| Crystal | System | Functional | Remark | Lowest Ni–F Wiberg bond index | Highest Wiberg bond index (WBI) between Ni and F | Wiberg bond order of the Ni–hydroxide bond | Smallest WBI between Ni and a coordinated water molecule | Highest Wiberg bond index (WBI) between Ni and a coordinated water molecule |
|---|---|---|---|---|---|---|---|---|
| [NiF3(OH)(H2O)2]2− in water | distorted octahedral, triplet | ωB97M-V/SMD//B3LYP-D4 with no outer waters | a species may have a lower form | 0.17 | 0.22 | 0.23 | 0.08 | 0.09 |